Calculations on O_i at the bcc Mo Σ33 (-2 -13 5)/(-3 -3 2) asymmetric boundary (33.6°) (site at rank 37 of 90 in descending stability according to a machine-learned interatomic potential, solute atoms per area 0.72 nm⁻²) with DFT (r2SCAN) yield a minimum O–Mo separation of 2.04 Å, a Bader-analysis charge state of the oxygen solute (negative = electrons gained) of -1.24 e and a Voronoi atomic volume at the oxygen solute of 11.6 Å^3.